Simulation summary

AlNbNiRu (space group F-43m)
functional: SG4
elastic stiffness c44: 98.85 GPa
VRH Poisson's ratio: 0.415

Al2CaPt7Sr2 (space group R-3m)
functional: PET-OMAD-S (machine-learned potential)
elastic stiffness c44: 48.83 GPa
VRH Poisson's ratio: 0.313

Ge3O2Sc4Y2 (space group I4/mmm)
functional: SevenNet-0 (machine-learned potential)
elastic stiffness c44: 26.94 GPa
VRH Poisson's ratio: 0.334

C3STi4 (space group P6_3/mmc)
functional: SevenNet-l3i5 (machine-learned potential)
elastic stiffness c44: 137.8 GPa
VRH Poisson's ratio: 0.245

AsBiGa2 (space group I-42d)
functional: PET-OMat-S (machine-learned potential)
elastic stiffness c44: 36.12 GPa
VRH Poisson's ratio: 0.238

Ag4Au5Zn4 (space group I4/m)
functional: PET-OMat-S (machine-learned potential)
elastic stiffness c44: 31.76 GPa
VRH Poisson's ratio: 0.403
longitudinal wave speed cL in a polycrystal: 3.242 km/s
transverse elastic wave velocity in the polycrystal: 1.306 km/s
θD from elastic constants: 171.5 K

Al3CuSi2Y3 (space group P-62m)
functional: PET-OMAD-S (machine-learned potential)
elastic stiffness c44: 78.68 GPa
VRH Poisson's ratio: 0.240
longitudinal wave speed cL in a polycrystal: 5.886 km/s
transverse elastic wave velocity in the polycrystal: 3.444 km/s
θD from elastic constants: 428.8 K

ordered Cd0.8Zn0.2Se (space group R3m)
functional: Stillinger-Weber (force field)
elastic stiffness c44: 26.23 GPa
VRH Poisson's ratio: 0.271
longitudinal wave speed cL in a polycrystal: 4.123 km/s
transverse elastic wave velocity in the polycrystal: 2.311 km/s
θD from elastic constants: 256.6 K

Al5NiSc3 (space group P-62m)
functional: SevenNet-l3i5 (machine-learned potential)
elastic stiffness c44: 53.16 GPa
VRH Poisson's ratio: 0.319
longitudinal wave speed cL in a polycrystal: 6.283 km/s
transverse elastic wave velocity in the polycrystal: 3.241 km/s
θD from elastic constants: 414.3 K

Al4Cu5 (space group I4/mmm)
functional: PET-MAD-S 1.6 (machine-learned potential)
elastic stiffness c44: 56.36 GPa
VRH Poisson's ratio: 0.336
longitudinal wave speed cL in a polycrystal: 5.232 km/s
transverse elastic wave velocity in the polycrystal: 2.602 km/s
θD from elastic constants: 369.8 K

CdHg2Se5Zn2 (space group R3m)
functional: PET-MAD-S 1.6 (machine-learned potential)
elastic stiffness c44: 16.05 GPa
VRH Poisson's ratio: 0.341
longitudinal wave speed cL in a polycrystal: 3.413 km/s
transverse elastic wave velocity in the polycrystal: 1.675 km/s
θD from elastic constants: 187.4 K

MnPb2 (space group I4/mcm)
functional: MACE-MPA-0 (machine-learned potential)
remark: not the ground state
elastic stiffness c44: 14.87 GPa
ω_max(Γ) of the simulation cell: 110.9 1/cm
VRH Poisson's ratio: 0.341
longitudinal wave speed cL in a polycrystal: 2.485 km/s
transverse elastic wave velocity in the polycrystal: 1.222 km/s
θD from elastic constants: 140.6 K

Al5CoRh4 (space group P4/mmm)
functional: SevenNet-0 (machine-learned potential)
elastic stiffness c44: 61.19 GPa
VRH Poisson's ratio: 0.384
longitudinal wave speed cL in a polycrystal: 5.734 km/s
transverse elastic wave velocity in the polycrystal: 2.485 km/s
θD from elastic constants: 353.7 K

RbNa2Au3Bi2 (space group R-3m)
functional: SevenNet-l3i5+D3(BJ) (machine-learned potential)
elastic stiffness c44: 17.20 GPa
VRH Poisson's ratio: 0.328
longitudinal wave speed cL in a polycrystal: 2.287 km/s
transverse elastic wave velocity in the polycrystal: 1.158 km/s
θD from elastic constants: 129.1 K

Au3Y4Zn (space group P4/mmm)
functional: PET-OMat-S (machine-learned potential)
elastic stiffness c44: 32.66 GPa
VRH Poisson's ratio: 0.324
longitudinal wave speed cL in a polycrystal: 3.542 km/s
transverse elastic wave velocity in the polycrystal: 1.806 km/s
θD from elastic constants: 211.1 K

ordered Ba2As0.5P0.5 (space group P4/mmm)
functional: MACE-MPA-0 (machine-learned potential)
elastic stiffness c44: 4.81 GPa
VRH Poisson's ratio: 0.360
longitudinal wave speed cL in a polycrystal: 2.922 km/s
transverse elastic wave velocity in the polycrystal: 1.368 km/s
θD from elastic constants: 134.8 K